Within DFT (r2SCAN), an In dopant on an Al site (In_Al) in Al3 C1 Ta5 (P3̄1m, trigonal) (1 out of 18) is found to have a density of states within about 0.4 eV of the Fermi energy of 0.375 states/eV per atom.

Ag1 Au2 Ca1 Zn2 (P3̄m1, trigonal) was studied in DFT-PBEsol, where its volume per atom equals 18.5 A^3/atom.

Sn substituting for Pb in Ti6Pb2O (P-3m1) (1 in 6) was studied in DFT-PBEsol, where its energy of substitution equals -0.92 eV.

Zr3TiN4 (I4/mmm) was studied in DFT-PBEsol, where its volume per atom equals 11.3 A^3/atom.

the Co5 Cr1 (100) surface (C2/m, monoclinic) (film 7.3 angstroms in thickness) was studied in PBEsol+DMFT, where its largest local d moment surviving at long times in the paramagnet equals 0.656 μ_B, its maximum instantaneous local moment of a d shell equals 2.192 μ_B and its quasiparticle mass renormalization equals 1.954.

the Al1 Cu2 Pt1 Sc4 (112̄0) surface (R3̄m, rhombohedral) (film 11.5 angstroms in thickness) was studied in hybrid DFT (HSE06), where its computed band gap equals 0.00 eV.

A neutral vacant Ni site (Va_Ni) (next to 12 Ni) in Ni7 Pd1 (Fm3̄m, cubic) (simulation box of 32 atoms) was studied in hybrid DFT (HSE06) (remark: doubtful: the run may have ended in a false, metastable or unconverged electronic or spin state), where its density of states within about 0.4 eV of the Fermi energy equals 0.409 states/eV per atom, its spin polarization near the Fermi level equals -59.56 %, its cell spin magnetic moment equals 25.59 μ_B and its maximum spin magnetic moment on a single atom equals 1.021 μ_B.

The (101) surface of TaMoN (P4/nmm) (5.7 Å film) was studied in DFT-PBEsol, where its density of states within about 0.2 eV of the Fermi energy equals 0.745 states/eV per atom.

Within optB88-vdW, Si substituting for Al (next to 1 Ni and 7 Ru) in Ru6NiAl7 (R-3) (1 in 14) (remark: doubtful: it includes the strain energy of another functional's geometry) is found to have an energy of substitution of 0.03 eV.

A neutral Si-on-N antisite (Si_N) (site 1 of 2) in Hf4 N3 Si1 (P6₃/mmc, hexagonal) (simulation box of 64 atoms) was studied in DFT (r2SCAN), where its mean radial shift ⟨Δr⟩ of the defect's first neighbours (negative if inward) equals 0.135 Å and its maximum host-atom displacement equals 0.175 Å.

A Cu dopant on a Li site (Cu_Li) (site 2 of 2) in Föppl-structure dilithium peroxide (with 25% copper) was studied in PBEsol+U+D3(BJ), where its cell spin magnetic moment equals 1.992 μ_B and its maximum spin magnetic moment on a single atom equals 0.672 μ_B.

Within DFT-PBEsol, the La2 O1 Se2 (110) surface (Cmc2₁, orthorhombic) (film 8.0 angstroms in thickness) is found to have a valence band maximum below the vacuum level of 5.03 eV.

S substituting for N in Ni3N (P6322) (25% S) was studied in vdW-DF-cx, where its density of states within about 0.4 eV of the Fermi energy equals 0.660 states/eV per atom.

Within hybrid DFT (HSE06), tantalum(V) oxide (Cmmm, orthorhombic) is found to have a computed max. energy gap near EF of 3.590 eV and a computed gap between the highest occupied and lowest unoccupied levels of 3.590 eV. Experiment gives Ta2O5 (phase not stated) a band gap of 4.2 eV (300 K).

A (110)-oriented film of Be1 Sb2 Sn1 (film thickness ~11 Å, plane indexed on the ordered lattice, As replacing the outermost Sb atoms) was studied in HISS, where its computed band gap equals 0.57 eV.

Within PET-OMAD-S (machine-learned potential), Hf1 Pd1 Rh1 Sn1 (F4̄3m, cubic) is found to have a lowest zone-centre optic mode frequency (negative when imaginary) of 67.08 cm^-1.